zinc scandium fluoride ZnSc2F8 (space group #12); DFT-r2SCAN; elastic constant (C11) 247 GPa; elastic constant (C12) 59.5 GPa; elastic constant (C13) 94.3 GPa; elastic constant (C22) 199 GPa; elastic constant (C23) 36.7 GPa; elastic constant (C33) 88.0 GPa
chalcopyrite copper thiogallate; DFT-r2SCAN; elastic constant (C11) 117 GPa; elastic constant (C12) 68.5 GPa; elastic constant (C13) 70.2 GPa; elastic constant (C33) 120 GPa; elastic constant (C44) 54.4 GPa; elastic constant (C66) 54.8 GPa